Simulation summary

## Si: silicon with 1 B and 1 P added, and 4 Si removed, structure 9123a6
r2SCAN results
E − E_initial: -0.45 eV